We ran DFT (PBEsol) on LaAg3Zn2 (space group #194) (remark: without LO-TO splitting) and found that its highest optical phonon frequency at Γ is 175 1/cm.

When BaSrGe2 (space group Pmc21) is calculated with PET-MAD-S 1.6 (machine-learned potential) (remark: without LO-TO splitting), the highest optical phonon frequency at Γ is 190 1/cm.

We ran DFT (PBEsol) on InAlBP3 (space group Pmn21) (remark: without LO-TO splitting) and found that its highest optical phonon frequency at Γ is 673 1/cm.

We ran PET-OMat-S (machine-learned potential) on La4AuBr5 (space group #12) (remark: without LO-TO splitting) and found that its highest optical phonon frequency at Γ is 151 1/cm.

We ran DFT (PBEsol) on ordered Ta0.2Nb0.8Mo (space group #123) (remark: without LO-TO splitting) and found that its highest optical phonon frequency at Γ is 260 1/cm.

We ran SevenNet-0 (machine-learned potential) on Pd2Sn4Sb (space group R-3m) (remark: without LO-TO splitting) and found that its highest optical phonon frequency at Γ is 114 1/cm.

We ran PET-OMAD-S (machine-learned potential) on Ba6Mg5Ag (space group Cmmm) (remark: without LO-TO splitting) and found that its highest optical phonon frequency at Γ is 165 1/cm.

We ran DFT (PBEsol) on VNi5 (space group Cmmm) (remark: without LO-TO splitting) and found that its highest optical phonon frequency at Γ is 289 1/cm.

We ran PET-OMat-S (machine-learned potential) on HfTiCoIn (space group #99) (remark: without LO-TO splitting) and found that its highest optical phonon frequency at Γ is 214 1/cm.

When Cr5Fe3 (space group #65) is calculated with DFT (PBEsol) (remark: without LO-TO splitting), the highest optical phonon frequency at Γ is 349 1/cm.

We ran DFT (PBEsol) on ordered TlCl0.6Br0.4 (space group #12) (remark: without LO-TO splitting) and found that its highest optical phonon frequency at Γ is 147 1/cm.

We ran MACE-MPA-0 (machine-learned potential) on TaMo3CN (space group #44) (remark: without LO-TO splitting) and found that its highest optical phonon frequency at Γ is 448 1/cm.